Relaxed structures from a DFT study of interstitial C near the interface of Al2O3 on 4H-SiC(0001)

They can include metastable forms and reference structures, such as a clean host or a free molecule. Learned potentials proposed many of the starting structures, and made any amorphous part.

A periodic cell (Al50C76H4O81Si75, charge -2), relaxed in r2SCAN:
286
Lattice="11.0974 0 0 -0.4268 11.0892 0 0.2194 0.2714 24.2736" pbc="T T T"
C 8.156 0.789 0.107
C 10.307 3.068 0.199
C 7.294 3.739 0.195
C 4.261 4.432 0.16
C 6.464 6.651 0.207
C 0.417 8.2 0.19
C 8.655 8.909 0.242
C 5.563 9.623 0.159
C 0.037 0.084 0.277
C 5.154 1.511 0.3
C 3.41 7.508 0.261
C 2.567 10.471 0.268
C 2.193 2.33 0.366
C 1.273 5.229 0.359
C 9.439 5.972 0.402
Si 6.464 0.259 0.797
Si 8.586 2.513 0.781
Si 5.588 3.264 0.834
Si 4.72 6.185 0.759
Si 6.869 8.397 0.779
Si 8.981 10.676 0.847
Si 0.439 1.833 0.877
Si 7.711 5.443 0.89
Si 1.684 7.01 0.859
Si 3.904 9.202 0.889
Si 0.852 9.891 0.873
Si 3.472 1.066 0.973
Si 2.618 4.051 0.995
Si 10.684 4.73 1.032
Si 9.889 7.695 0.97
C 6.453 0.294 2.712
C 8.584 2.517 2.707
C 5.586 3.267 2.733
C 4.722 6.225 2.69
C 6.888 8.44 2.694
C 9.008 10.666 2.74
C 3.458 1.056 2.813
C 0.477 1.802 2.765
C 2.604 4.025 2.835
C 7.716 5.468 2.769
C 1.73 6.965 2.759
C 9.854 7.709 2.811
C 3.877 9.204 2.755
C 0.897 9.924 2.757
C 10.698 4.729 2.85
Si 1.742 0.556 3.416
Si 9.855 1.302 3.389
Si 6.877 2.028 3.36
Si 3.899 2.788 3.434
Si 8.982 4.231 3.424
Si 6.004 4.994 3.384
Si 3.036 5.761 3.417
Si 0.021 6.471 3.43
Si 8.138 7.203 3.398
Si 5.17 7.949 3.354
Si 2.176 8.695 3.404
Si 10.285 9.436 3.412
Si 7.303 10.161 3.373
Si 4.329 10.907 3.412
Si 0.896 3.514 3.458
C 1.752 0.556 5.296
C 9.865 1.304 5.283
C 6.873 2.036 5.261
C 3.895 2.78 5.307
C 0.906 3.516 5.324
C 8.998 4.24 5.299
C 6.013 4.999 5.273
C 3.045 5.757 5.303
C -0.005 6.462 5.268
C 8.132 7.213 5.28
C 5.173 7.959 5.256
C 2.19 8.694 5.281
C 10.292 9.437 5.294
C 7.306 10.167 5.269
C 4.322 10.904 5.294
Si 6.456 0.313 5.91
Si 3.465 1.048 5.93
Si 0.479 1.79 5.937
Si 8.573 2.526 5.924
Si 5.603 3.28 5.924
Si 2.614 4.029 5.947
Si 7.727 5.484 5.922
Si 4.759 6.25 5.937
Si 1.695 6.96 5.887
Si 9.838 7.706 5.925
Si 6.868 8.449 5.925
Si 3.899 9.171 5.941
Si 0.911 9.91 5.934
Si 9.013 10.666 5.92
Si 10.711 4.743 5.962
C 1.323 6.885 7.622
C 6.469 0.336 7.788
C 3.472 1.037 7.808
C 0.488 1.78 7.813
C 8.569 2.517 7.807
C 5.608 3.296 7.808
C 2.633 4.017 7.806
C 10.698 4.684 7.83
C 7.782 5.478 7.797
C 4.895 6.242 7.802
C 9.758 7.731 7.789
C 6.865 8.47 7.812
C 3.959 9.217 7.831
C 0.92 9.906 7.81
C 9.018 10.675 7.801
Si 8.158 0.809 8.429
Si 5.183 1.564 8.416
Si 2.207 2.293 8.43
Si 10.279 2.999 8.436
Si 7.32 3.785 8.447
Si 9.473 5.974 8.444
Si 0.367 8.189 8.412
Si 8.553 8.954 8.44
Si 10.746 11.139 8.435
Si 4.323 4.567 8.454
Si 1.346 5.24 8.486
Si 6.552 6.709 8.456
Si 5.634 9.727 8.47
Si 2.628 10.384 8.474
C 2.285 6.879 8.749
Si 3.846 7.53 8.676
C 8.157 0.808 10.324
C 5.192 1.571 10.291
C 2.219 2.281 10.333
C 10.281 2.984 10.319
C 9.492 5.997 10.326
C 6.55 6.711 10.346
C 0.449 8.19 10.318
C 8.591 8.953 10.319
C 10.754 11.127 10.323
C 7.338 3.805 10.37
C 4.343 4.53 10.352
C 1.287 5.128 10.413
C 5.66 9.734 10.384
C 2.643 10.409 10.383
Si 1.877 6.93 10.624
C 3.735 7.525 10.607
Si 3.493 1.071 10.934
Si 0.498 1.774 10.892
Si 8.583 2.518 10.881
Si 5.623 3.293 10.912
Si 2.619 4.017 10.931
Si 0.924 9.858 10.946
Si 9.024 10.665 10.896
Si 6.457 0.363 10.979
Si 10.709 4.717 10.982
Si 7.835 5.546 11.033
Si 9.882 7.725 10.96
Si 6.907 8.446 10.998
Si 4.894 6.214 11.073
Si 3.994 9.244 11.073
H 0.536 1.73 12.371
H 4.986 6.002 12.549
O 9.078 10.733 12.539
O 6.274 0.549 12.637
O 3.621 1.219 12.61
O 8.457 2.448 12.553
O 5.615 3.212 12.596
O 2.774 4.013 12.619
O 10.537 4.639 12.562
O 1.88 6.856 12.562
O 9.729 7.889 12.625
O 6.914 8.294 12.601
O 0.885 9.655 12.607
O 8.008 5.687 12.682
O 3.93 9.484 12.686
Al 4.013 2.948 13.523
Al 8.107 7.413 13.544
Al 4.288 11.03 13.524
Al 6.909 2.267 13.647
Al 1.894 8.384 13.643
Al 9.306 4.066 13.652
Al 10.146 9.416 13.678
Al 9.578 1.026 13.751
Al 2.504 5.479 13.814
O 10.311 2.599 14.151
O 10.484 11.093 14.412
O 7.983 1.005 14.62
O 5.037 1.84 14.586
O 7.693 3.717 14.587
O 8.671 8.914 14.62
O 2.667 10.166 14.635
O 3.922 4.403 14.709
O 2.834 7.094 14.73
O 0.408 8.67 14.771
O 2.002 1.694 14.917
O 1.252 4.57 14.935
Al 1.097 11.077 14.858
Al 0.69 2.828 15.046
O 9.728 5.183 15.07
O 7.613 6.808 15.238
O 5.146 10.492 15.176
Al 7.907 5.108 15.701
Al 6.688 11.188 15.795
Al 0.121 5.492 15.948
Al 3.78 9.614 16.023
Al 4.71 1.348 16.237
Al 8.125 8.374 16.209
Al 4.403 4.397 16.388
Al 2.82 7.157 16.477
O 10.932 2.393 16.635
Al 0.35 8.601 16.589
O 0.561 10.65 16.606
O 6.191 4.393 16.746
O 0.957 6.872 16.658
O 4.51 8 16.803
O 6.372 1.399 16.88
O 2.288 8.869 16.865
O 7.358 10.015 16.913
O 4.028 2.768 17.11
O 3.453 11.105 17.052
O 9.678 8.446 17.152
O 8.82 5.043 17.322
O 3.232 5.532 17.262
Al 0.207 0.924 17.518
O 0.3 4.704 17.619
Al 6.821 2.963 17.664
Al 9.996 3.568 17.731
O 7.263 7.447 17.713
Al 1.895 10.432 17.848
O 8.493 2.607 18.065
Al 5.596 7.776 18.185
Al 8.611 6.468 18.345
O 1.806 1.1 18.356
Al 1.833 5.186 18.38
Al 3.243 2.116 18.547
O 9.636 11.234 18.53
O 0.554 9.061 18.62
Al 7.096 10.302 18.686
O 5.515 9.476 18.881
Al 9.876 9.06 18.968
O 10.575 2.65 19.246
O 2.343 3.562 19.171
O 6.14 3.459 19.343
Al 9.123 1.466 19.384
O 9.798 7.225 19.408
O 2.654 10.015 19.365
O 7.338 0.804 19.55
O 4.568 1.196 19.463
O 5.333 6.457 19.503
O 8.167 9.293 19.609
Al 4.277 10.477 19.647
O 1.667 6.438 19.669
O 8.104 5.512 19.764
Al 1.758 8.417 19.822
Al 6.446 5.114 19.931
Al 0.98 2.843 20.084
Al 5.898 2.045 20.435
O 3.364 8.13 20.583
Al 9.412 6.281 20.912
O 10.191 9.702 20.929
O 1.494 1.374 21.018
Al 4.408 6.895 21.05
O 9.593 1.154 21.187
O 0.667 4.181 21.173
Al 1.49 5.812 21.413
Al 8.504 9.187 21.402
O 4.501 10.328 21.413
Al 11.135 0.264 21.472
O 1.35 9.078 21.512
O 4.406 2.56 21.59
O 3.407 5.471 21.585
O 11.003 6.843 21.72
O 8.269 7.395 21.707
O 7.187 2.34 21.775
O 6.425 5.145 21.771
O 5.718 7.881 21.833
O 9.236 4.686 21.998
Al 3.01 9.338 22.021
O 7.253 10.359 21.954
Al 2.959 1.449 22.108
Al 8.241 0.943 22.373
Al 7.641 3.956 22.508
Al -0.018 8.517 22.524
Al 5.736 9.6 22.473
Al 3.923 4.067 22.609
Al 6.867 6.786 22.559
Al 10.833 4.2 22.721
O 2.739 10.967 23.009
O 0.377 0.367 23.123
O 3.513 8.046 23.102
O 9.355 9.158 23.098
O 2.585 2.824 23.16
O 1.218 5.26 23.2
H 5.349 1.771 23.48
H 9.707 6.291 23.588

A periodic cell (Al50C76H4O81Si75, charge -2), relaxed in r2SCAN:
286
Lattice="11.0974 0 0 -0.4268 11.0892 0 0.2194 0.2714 24.2736" pbc="T T T"
C 8.172 0.795 0.117
C 0.423 8.203 0.119
C 5.614 9.63 0.111
C 0.033 0.11 0.237
C 10.305 3.065 0.22
C 7.302 3.74 0.224
C 4.272 4.43 0.176
C 1.271 5.182 0.247
C 6.479 6.652 0.219
C 3.433 7.493 0.152
C 8.679 8.911 0.25
C 2.579 10.47 0.201
C 5.167 1.51 0.309
C 2.203 2.329 0.381
C 9.45 5.975 0.42
Si 1.686 6.944 0.667
Si 6.482 0.258 0.798
Si 8.596 2.513 0.805
Si 4.728 6.185 0.76
Si 6.891 8.399 0.785
Si 3.945 9.208 0.783
Si 0.844 9.915 0.776
Si 0.446 1.836 0.894
Si 5.594 3.265 0.855
Si 7.724 5.448 0.912
Si 8.997 10.679 0.86
Si 3.479 1.057 0.967
Si 2.62 4.058 1.011
Si 10.704 4.739 1.038
Si 9.923 7.695 0.978
C 1.71 6.836 2.471
C 3.907 9.231 2.615
C 0.889 9.963 2.632
C 6.466 0.289 2.72
C 8.591 2.516 2.732
C 4.72 6.236 2.699
C 6.888 8.437 2.71
C 3.466 1.05 2.814
C 0.484 1.802 2.783
C 5.591 3.267 2.757
C 7.726 5.471 2.794
C 9.889 7.712 2.833
C 9.027 10.659 2.758
C 2.613 4.035 2.855
C 10.718 4.744 2.873
Si 2.158 8.61 2.986
Si 1.75 0.534 3.396
Si 9.866 1.294 3.398
Si 6.883 2.021 3.369
Si 3.891 2.788 3.436
Si 9.004 4.236 3.433
Si 6 5.006 3.391
Si 3.002 5.848 3.436
Si 8.161 7.211 3.407
Si 5.12 7.961 3.358
Si 10.346 9.429 3.415
Si 7.317 10.152 3.376
Si 4.326 10.883 3.383
Si 0.908 3.518 3.466
Si 0.123 6.522 3.455
C 2.093 8.064 4.559
C 1.747 0.543 5.302
C 9.865 1.286 5.304
C 6.879 2.017 5.284
C 3.9 2.737 5.324
C 8.996 4.223 5.324
C 6.016 4.991 5.294
C 3.049 5.659 5.349
C 8.156 7.209 5.306
C 5.153 7.953 5.289
C 10.331 9.43 5.318
C 7.317 10.149 5.287
C 4.337 10.88 5.289
C 0.903 3.492 5.35
C 0.024 6.417 5.358
C 2.22 8.768 5.826
Si 6.46 0.289 5.912
Si 3.468 1.009 5.919
Si 0.478 1.77 5.94
Si 8.575 2.507 5.93
Si 5.603 3.26 5.919
Si 7.727 5.48 5.922
Si 4.721 6.218 5.932
Si 1.763 6.94 5.933
Si 9.89 7.688 5.932
Si 6.867 8.43 5.926
Si 9.027 10.644 5.926
Si 2.623 3.972 5.96
Si 10.707 4.722 5.963
Si 3.936 9.196 6.06
Si 0.901 9.947 6.062
C 6.452 0.289 7.817
C 3.468 1.026 7.822
C 0.478 1.766 7.842
C 8.575 2.511 7.83
C 5.612 3.262 7.817
C 7.739 5.484 7.817
C 4.75 6.22 7.837
C 9.877 7.701 7.824
C 6.881 8.433 7.835
C 9.011 10.654 7.829
C 2.614 3.974 7.856
C 10.716 4.716 7.856
C 1.755 6.892 7.904
C 3.945 9.187 7.948
C 0.885 9.934 7.94
Si 8.143 0.783 8.448
Si 5.178 1.53 8.433
Si 4.323 4.49 8.447
Si 2.194 2.257 8.463
Si 10.287 2.994 8.455
Si 7.314 3.773 8.456
Si 1.331 5.199 8.5
Si 9.449 5.98 8.453
Si 6.46 6.705 8.47
Si 3.457 7.437 8.486
Si 0.493 8.158 8.477
Si 8.591 8.922 8.456
Si 5.627 9.663 8.527
Si 2.619 10.406 8.5
Si 10.712 11.141 8.5
C 5.179 1.544 10.318
C 10.272 2.98 10.347
C 9.461 5.995 10.337
C 8.582 8.931 10.348
C 8.122 0.779 10.356
C 2.2 2.264 10.383
C 7.324 3.792 10.382
C 4.328 4.481 10.354
C 1.329 5.181 10.412
C 6.472 6.697 10.371
C 3.464 7.434 10.404
C 0.489 8.155 10.391
C 5.611 9.658 10.439
C 2.617 10.42 10.413
C 10.716 11.125 10.385
Si 0.477 1.765 10.943
Si 8.555 2.499 10.907
Si 5.622 3.264 10.93
Si 8.992 10.652 10.941
Si 6.415 0.302 11.013
Si 3.491 1.059 10.983
Si 2.625 3.989 10.966
Si 10.694 4.72 10.968
Si 7.793 5.531 11.048
Si 4.768 6.208 10.973
Si 1.756 6.904 10.992
Si 9.867 7.714 10.984
Si 6.887 8.414 11.035
Si 3.888 9.158 10.996
Si 0.906 9.88 10.983
H 0.522 1.742 12.418
H 4.743 6.159 12.469
O 8.421 2.441 12.574
O 5.611 3.201 12.609
O 10.583 4.676 12.554
O 9.752 7.886 12.648
O 6.921 8.261 12.637
O 0.884 9.686 12.639
O 9.047 10.724 12.582
O 6.193 0.393 12.656
O 3.638 1.162 12.667
O 2.78 4.011 12.653
O 8.023 5.669 12.694
O 1.837 6.86 12.67
O 3.76 9.26 12.661
Al 4.247 10.849 13.499
Al 4.02 2.92 13.567
Al 8.134 7.414 13.58
Al 6.897 2.343 13.745
Al 9.324 4.131 13.652
Al 2.016 8.499 13.694
Al 10.168 9.439 13.709
Al 9.561 1.057 13.761
Al 2.557 5.451 13.922
O 10.31 2.64 14.127
O 10.48 11.135 14.425
O 7.968 1.034 14.63
O 7.723 3.763 14.609
O 8.705 8.903 14.642
O 2.713 10.167 14.634
O 5.133 1.961 14.651
O 3.942 4.421 14.735
O 2.888 7.113 14.75
O 0.472 8.765 14.806
O 2.027 1.708 14.885
Al 1.092 11.081 14.883
Al 0.696 2.831 15.031
O 1.267 4.579 14.958
O 9.753 5.24 15.061
O 5.153 10.475 15.158
O 7.611 6.819 15.256
Al 7.924 5.133 15.739
Al 6.689 11.191 15.797
Al 0.135 5.514 15.972
Al 3.825 9.628 16.086
Al 8.134 8.383 16.235
Al 4.742 1.392 16.256
Al 4.445 4.421 16.417
Al 2.847 7.183 16.502
O 10.938 2.412 16.597
O 0.983 6.9 16.648
Al 0.369 8.63 16.627
O 0.581 10.708 16.631
O 6.232 4.404 16.765
O 4.532 8.012 16.84
O 6.398 1.396 16.903
O 2.318 8.904 16.885
O 7.367 10.016 16.904
O 3.475 11.139 17.045
O 4.061 2.8 17.133
O 9.694 8.455 17.16
O 8.875 5.074 17.323
O 3.257 5.551 17.268
Al 0.215 0.992 17.572
O 0.337 4.713 17.628
Al 6.834 2.964 17.706
Al 10.025 3.582 17.718
O 7.27 7.45 17.73
Al 1.91 10.486 17.861
O 8.518 2.645 18.079
Al 5.605 7.776 18.246
O 1.844 1.156 18.354
Al 1.87 5.192 18.399
Al 8.623 6.481 18.37
O 9.641 11.212 18.518
Al 3.29 2.148 18.576
O 0.574 9.064 18.605
Al 7.119 10.308 18.687
O 5.531 9.502 18.87
Al 9.893 9.072 18.978
O 10.654 2.561 19.143
O 2.386 3.588 19.188
Al 9.128 1.458 19.368
O 6.148 3.476 19.363
O 9.819 7.229 19.42
O 2.642 10.09 19.39
O 7.365 0.816 19.521
O 4.603 1.212 19.463
O 5.338 6.469 19.548
O 8.181 9.287 19.609
O 1.683 6.449 19.669
Al 4.293 10.487 19.651
O 8.112 5.511 19.768
Al 1.789 8.412 19.798
Al 1.008 2.829 20.049
Al 6.447 5.135 19.97
Al 5.899 2.07 20.468
O 3.442 8.183 20.472
Al 9.427 6.264 20.924
O 10.216 9.719 20.92
O 1.512 1.379 20.994
O 9.601 1.202 21.149
O 0.595 4.165 21.091
Al 4.394 6.953 21.146
Al 11.132 0.296 21.447
Al 1.461 5.774 21.396
Al 8.526 9.19 21.407
O 4.542 10.357 21.407
O 1.379 9.009 21.484
O 4.405 2.588 21.58
O 3.391 5.488 21.597
O 11.011 6.818 21.724
O 8.309 7.395 21.714
O 7.19 2.345 21.788
O 6.44 5.161 21.798
O 5.794 7.918 21.807
O 7.298 10.399 21.915
O 9.226 4.667 22.005
Al 3.034 9.364 21.959
Al 2.967 1.47 22.09
Al 8.278 0.966 22.382
Al 5.795 9.629 22.443
Al 7.635 3.96 22.541
Al -0.016 8.501 22.497
Al 3.911 4.085 22.631
Al 6.902 6.805 22.575
Al 10.813 4.12 22.7
O 2.71 10.972 22.938
O 3.587 8.005 22.959
O 0.281 0.509 23.091
O 1.211 5.112 23.123
O 9.366 9.178 23.094
O 2.603 2.812 23.171
H 5.365 1.779 23.489
H 9.723 6.282 23.606

A periodic cell (Al50C76H4O81Si75, charge -1, net moment 1 μB), relaxed in r2SCAN:
286
Lattice="11.0974 0 0 -0.4268 11.0892 0 0.2194 0.2714 24.2736" pbc="T T T"
C 8.194 0.793 0.106
C 5.64 9.63 0.099
C 10.333 3.065 0.225
C 7.316 3.734 0.217
C 4.283 4.424 0.174
C 6.492 6.645 0.22
C 3.44 7.494 0.218
C 0.445 8.185 0.181
C 8.701 8.903 0.243
C 2.598 10.457 0.234
C 0.065 0.09 0.262
C 5.179 1.503 0.308
C 2.218 2.322 0.382
C 1.296 5.214 0.355
C 9.464 5.965 0.429
Si 6.503 0.259 0.785
Si 8.615 2.511 0.794
Si 5.608 3.256 0.845
Si 4.742 6.179 0.759
Si 1.709 6.989 0.831
Si 6.913 8.395 0.769
Si 3.983 9.204 0.79
Si 0.867 9.887 0.841
Si 9.014 10.675 0.848
Si 0.465 1.824 0.899
Si 7.734 5.438 0.908
Si 3.494 1.049 0.974
Si 2.64 4.044 1.013
Si 9.93 7.686 0.989
Si 10.713 4.727 1.054
C 4.005 9.229 2.601
C 6.49 0.299 2.704
C 8.608 2.514 2.723
C 4.732 6.222 2.702
C 1.742 6.96 2.718
C 6.933 8.432 2.692
C 0.902 9.903 2.714
C 9.032 10.66 2.744
C 3.469 1.041 2.822
C 0.503 1.78 2.792
C 5.6 3.258 2.751
C 7.732 5.46 2.792
C 9.891 7.691 2.844
C 2.619 4.03 2.859
C 10.722 4.725 2.883
Si 2.311 8.722 3.193
Si 5.196 7.952 3.329
Si 1.766 0.495 3.43
Si 9.874 1.29 3.396
Si 6.9 2.022 3.36
Si 3.904 2.777 3.436
Si 8.999 4.223 3.434
Si 6.009 4.991 3.387
Si 3.032 5.798 3.43
Si 8.171 7.195 3.404
Si 10.309 9.427 3.413
Si 7.324 10.159 3.367
Si 4.357 10.897 3.382
Si 0.913 3.493 3.467
Si 0.076 6.469 3.461
C 2.716 8.838 4.849
C 1.738 0.502 5.331
C 9.859 1.294 5.303
C 6.895 2.046 5.273
C 3.886 2.756 5.322
C 0.901 3.483 5.348
C 8.979 4.216 5.323
C 6 4.988 5.288
C 3.015 5.747 5.336
C -0.016 6.373 5.341
C 8.18 7.183 5.298
C 5.303 7.926 5.253
C 10.182 9.444 5.306
C 7.292 10.169 5.277
C 4.412 10.972 5.281
C 1.645 8.507 5.689
Si 4.098 9.223 5.845
Si 6.488 0.339 5.913
Si 3.469 1.006 5.918
Si 8.571 2.514 5.933
Si 5.6 3.261 5.916
Si 2.612 3.994 5.949
Si 7.714 5.473 5.922
Si 4.743 6.249 5.917
Si 9.861 7.683 5.928
Si 6.938 8.427 5.918
Si 8.96 10.671 5.927
Si 0.471 1.761 5.951
Si 10.676 4.683 5.956
Si 1.635 6.793 6.079
Si 0.709 9.953 6.053
C 6.439 0.294 7.808
C 3.454 1.027 7.809
C 0.462 1.768 7.846
C 8.557 2.508 7.832
C 5.599 3.261 7.811
C 2.603 3.98 7.843
C 7.723 5.479 7.812
C 4.74 6.218 7.815
C 9.857 7.697 7.818
C 6.874 8.432 7.815
C 3.872 9.16 7.768
C 8.985 10.662 7.828
C 10.697 4.71 7.851
C 1.722 6.873 7.941
C 0.843 9.929 7.923
Si 5.163 1.53 8.426
Si 4.315 4.488 8.444
Si 3.446 7.434 8.445
Si 5.58 9.652 8.449
Si 2.59 10.398 8.44
Si 8.121 0.783 8.46
Si 2.182 2.254 8.457
Si 10.264 2.989 8.462
Si 7.298 3.77 8.461
Si 1.307 5.171 8.524
Si 9.427 5.975 8.456
Si 6.449 6.705 8.457
Si 0.455 8.162 8.492
Si 8.57 8.929 8.456
Si 10.684 11.148 8.504
C 5.161 1.544 10.304
C 10.252 2.978 10.349
C 4.312 4.48 10.347
C 9.441 5.993 10.335
C 8.561 8.933 10.34
C 8.099 0.777 10.359
C 2.186 2.262 10.373
C 7.305 3.792 10.383
C 1.308 5.172 10.418
C 6.452 6.697 10.351
C 3.441 7.435 10.357
C 0.464 8.153 10.387
C 5.567 9.646 10.366
C 2.598 10.408 10.361
C 10.696 11.125 10.382
Si 0.461 1.764 10.942
Si 8.533 2.498 10.916
Si 5.605 3.259 10.931
Si 8.971 10.652 10.944
Si 6.385 0.286 10.985
Si 3.476 1.049 10.965
Si 2.613 3.982 10.969
Si 10.669 4.716 10.974
Si 7.768 5.535 11.047
Si 4.747 6.213 10.951
Si 1.738 6.903 10.981
Si 9.84 7.714 10.986
Si 6.856 8.416 11.005
Si 3.861 9.152 10.963
Si 0.891 9.879 10.971
H 0.512 1.746 12.416
H 4.711 6.185 12.445
O 6.166 0.332 12.619
O 3.623 1.138 12.648
O 8.41 2.447 12.581
O 5.593 3.186 12.607
O 10.556 4.676 12.558
O 9.728 7.892 12.643
O 6.889 8.285 12.609
O 3.738 9.24 12.623
O 0.885 9.691 12.623
O 9.035 10.725 12.581
O 2.769 3.999 12.651
O 7.98 5.699 12.684
O 1.834 6.859 12.651
Al 4.239 10.815 13.48
Al 3.997 2.894 13.573
Al 8.094 7.431 13.57
Al 9.327 4.116 13.676
Al 2.008 8.489 13.682
Al 10.152 9.437 13.71
Al 9.549 1.051 13.766
Al 6.888 2.367 13.764
Al 2.554 5.436 13.929
O 10.306 2.63 14.144
O 10.476 11.132 14.418
O 7.948 1.036 14.62
O 5.13 1.95 14.648
O 7.718 3.776 14.611
O 8.68 8.916 14.634
O 2.713 10.151 14.61
O 3.932 4.404 14.737
O 2.882 7.099 14.739
O 0.462 8.756 14.787
O 2.032 1.705 14.866
Al 1.095 11.073 14.861
Al 0.698 2.825 15.043
O 1.259 4.572 14.957
O 9.749 5.236 15.068
O 5.154 10.451 15.137
O 7.603 6.826 15.25
Al 7.923 5.145 15.746
Al 6.677 11.18 15.787
Al 0.132 5.511 15.977
Al 3.826 9.619 16.073
Al 8.134 8.387 16.235
Al 4.735 1.393 16.259
Al 4.438 4.413 16.421
Al 2.844 7.175 16.495
O 10.956 2.412 16.621
O 0.979 6.9 16.638
Al 0.371 8.626 16.612
O 0.59 10.694 16.61
O 6.227 4.397 16.765
O 4.533 8.007 16.834
O 6.392 1.388 16.899
O 2.317 8.896 16.86
O 7.363 10.019 16.904
O 3.475 11.129 17.028
O 4.049 2.793 17.14
O 9.698 8.46 17.155
O 8.873 5.078 17.329
O 3.252 5.547 17.27
Al 0.23 0.966 17.549
O 0.337 4.721 17.633
Al 6.841 2.956 17.698
Al 10.029 3.587 17.739
O 7.281 7.45 17.727
Al 1.918 10.466 17.852
O 8.524 2.636 18.07
Al 5.617 7.78 18.229
O 1.843 1.13 18.355
Al 1.87 5.191 18.41
Al 8.637 6.489 18.373
O 9.651 11.236 18.519
Al 3.276 2.139 18.585
O 0.583 9.07 18.601
Al 7.123 10.316 18.687
O 5.538 9.496 18.881
Al 9.904 9.082 18.979
O 10.631 2.625 19.206
O 2.374 3.581 19.197
Al 9.145 1.472 19.382
O 6.159 3.47 19.361
O 9.829 7.24 19.426
O 2.668 10.049 19.368
O 7.37 0.822 19.536
O 4.601 1.204 19.468
O 5.353 6.465 19.534
O 8.188 9.292 19.601
O 1.691 6.451 19.681
Al 4.3 10.483 19.66
O 8.129 5.517 19.774
Al 1.787 8.422 19.815
Al 6.467 5.126 19.958
Al 1.003 2.851 20.093
Al 5.914 2.059 20.46
O 3.418 8.161 20.537
Al 9.437 6.279 20.929
O 10.222 9.73 20.901
O 1.522 1.382 21.006
Al 4.415 6.92 21.101
O 9.625 1.192 21.172
O 0.663 4.184 21.168
Al 1.503 5.806 21.427
Al 8.551 9.191 21.397
O 4.538 10.342 21.418
Al 11.156 0.283 21.464
O 1.376 9.048 21.505
O 4.418 2.57 21.594
O 3.418 5.473 21.595
O 11.024 6.83 21.735
O 8.302 7.404 21.717
O 7.207 2.346 21.786
O 6.452 5.154 21.791
O 5.76 7.899 21.836
O 7.316 10.386 21.918
O 9.252 4.684 22.016
Al 3.038 9.341 22.005
Al 2.971 1.458 22.11
Al 8.287 0.962 22.373
Al 5.808 9.625 22.434
Al 7.658 3.96 22.53
Al 0.02 8.491 22.538
Al 3.933 4.072 22.624
Al 6.899 6.797 22.572
Al 10.848 4.183 22.736
O 3.516 7.986 23.041
O 2.732 10.966 22.975
O 0.367 0.444 23.112
O 9.408 9.165 23.095
O 2.602 2.821 23.175
O 1.238 5.225 23.202
H 5.363 1.771 23.487
H 9.733 6.28 23.615
